First-principles data

Ti5Si3 (space group P6_3/mcm), Ti on the Si site; r²SCAN + dilute-defect thermodynamics with r²SCAN vibrations (remark: not checked against measurements; uses lower magnetic states in which it wasn't relaxed); base-10 logarithm of the equilibrium number of defects per lattice site at 400 °C in the stoichiometric compound: -11.9; lg c_d at thermal equilibrium, 400 °C, +0.2 at.% Si off stoichiometry, c_d per lattice site: -26.6; lg c_d at thermal equilibrium, 400 °C, +0.2 at.% Ti off stoichiometry, c_d per lattice site: -2.7
HfSi (space group Pnma), Si on Hf's site, lowest such form found; RPBE + dilute-defect thermodynamics with r²SCAN vibrations (remark: not checked against measurements); base-10 logarithm of the equilibrium number of defects per lattice site at 400 °C in the stoichiometric compound: -19.6; lg c_d at thermal equilibrium, 400 °C, +0.2 at.% Hf off stoichiometry, c_d per lattice site: -43.7; lg c_d at thermal equilibrium, 400 °C, +0.2 at.% Si off stoichiometry, c_d per lattice site: -2.7
LaAl2 (space group Fd-3m), Al on the La site; PBEsol + dilute-defect thermodynamics with r²SCAN vibrations (remark: not checked against measurements); base-10 logarithm of the equilibrium number of defects per lattice site at 400 °C in the stoichiometric compound: -11.2; lg c_d at thermal equilibrium, 400 °C, +0.2 at.% Al off stoichiometry, c_d per lattice site: -2.7; lg c_d at thermal equilibrium, 400 °C, +0.2 at.% La off stoichiometry, c_d per lattice site: -21.4